Simulation summary

## Cl-covered Si(001)-2×1, reaction Si2H6(g) + Cl* → SiH3* + SiH3Cl(g) (exchange with a surface group; the two bonds swap partners) at a surface Si atom, 2.36 nm² supercell
transition-state theory on ωB97M-V//r²SCAN+rVV10 with a CCSD(T) cluster correction results
remark: not checked against measurements
log10 of the gas-surface reaction rate in s⁻¹ per free site at a reactant gas pressure of 1 Torr and 400 °C: -15.9
log10 of the gas-surface reaction rate in s⁻¹ per free site at a reactant gas pressure of 1 Torr and 600 °C: -11.8
log10 of the gas-surface reaction rate in s⁻¹ per free site at a reactant gas pressure of 1 Torr and 800 °C: -9.3
log10 of the gas-surface reaction rate in s⁻¹ per free site at a reactant gas pressure of 1 Torr and 1000 °C: -7.5
log10(k/s⁻¹) from the adsorbed state at 400 °C: -7.8
log10(k/s⁻¹) from the adsorbed state at 600 °C: -3.6